Calculated properties

When Zn-Zr co-doped wurtzite GaN with 8.33% Zn and 8.33% Zr on the cation sites ((0001) film, -2% epitaxial strain, one Ga₄₀Zn₄Zr₄N₄₈ SQS supercell, single-domain state) is calculated with DFT-r2SCAN (remark: the same calculation in r2SCAN+rVV10 missed its lab check), the effective piezoelectric coefficient d33,f of a clamped film along the film normal is 2.10 pm/V.

When polar orthorhombic (Pca21) Hf₀.₅Zr₀.₅O₂ with Ge on 6.25% of the cation sites (one Hf₁₅Zr₁₅Ge₂O₆₄ quasi-random supercell as a single-domain (111) film, equibiaxial strain of -1%, Voigt axes set with 1 on the long axis and 3 on the polarization vector counted from the fluorite structure) is calculated with r2SCAN+rVV10 (remark: not checked against measurements), the effective piezoelectric coefficient d33,f of a clamped film along the film normal is -5.60 pm/V.

When Hf₀.₅Zr₀.₅O₂ (polar orthorhombic, Pca2_1) co-doped with Al on 6.25% and Si on 3.12% of cation sites, with charge-compensating vacancies on 1.56% of the O sublattice (zero stress, single Zr₁₅Hf₁₄Al₂SiO₆₃ SQS, single domain, axis 1 ∥ long axis, axis 3 ∥ P (fluorite reference)) is calculated with DFT-PBEsol (remark: not checked against measurements), the effective d33,f of a film clamped by its substrate, along c is -5.26 pm/V.

We ran r2SCAN+rVV10 on polar orthorhombic (Pca21) HfO₂ with Sc on 6.25% of the cation sites and compensating vacancies on 1.56% of the O sites (one Hf₃₀Sc₂O₆₃ quasi-random supercell as a single-domain (001) film, equibiaxial strain of -2%, Voigt axes set with 1 on the long axis and 3 on the polarization vector counted from the fluorite structure) (remark: not checked against measurements) and found that its effective piezoelectric coefficient d33,f of a clamped film along the film normal is -1.57 pm/V.

When polar Pca2₁ orthorhombic Hf₀.₅Zr₀.₅O₂ (one Hf₁₆Zr₁₆O₆₄ quasi-random supercell as a single-domain (101) film, equibiaxial strain of +2%, Voigt axes set with 1 on the long axis and 3 on the polarization vector counted from the fluorite structure) is calculated with DFT (LDA) (remark: not checked against measurements), the effective piezoelectric coefficient d33,f of a clamped film along the film normal is -2.07 pm/V.

When yttrium-doped wurtzite Al₀.₆₇Sc₀.₃₃N (16.7% of cation sites) ((0001) film, +1% epitaxial strain, one Al₂₄Sc₁₆Y₈N₄₈ SQS supercell, single-domain state) is calculated with DFT-r2SCAN (remark: the same calculation in r2SCAN+rVV10 missed its lab check), the effective piezoelectric coefficient d33,f of a clamped film along the film normal is 19.73 pm/V.

When polar orthorhombic (Pca21) ZrO2 with Ti on 6.25% of the cation sites ((111) film at +1% biaxial strain, one quasi-random Zr30Ti2O64 cell, single domain, axis 1 the long one and 3 along the polarization as counted from fluorite) is calculated with r2SCAN+rVV10 (remark: not checked against measurements), the effective piezoelectric coefficient d33,f of a clamped film along the film normal is -1.97 pm/V.

When B-La co-doped wurtzite AlN with 12.5% B and 12.5% La on the cation sites (zero external stress, random alloy modelled by one Al₃₆B₆La₆N₄₈ SQS, no domain walls) is calculated with DFT-HSE06 (remark: the same calculation in r2SCAN+rVV10 missed its lab check), the effective d33,f of a film clamped by its substrate, along c is 5.75 pm/V.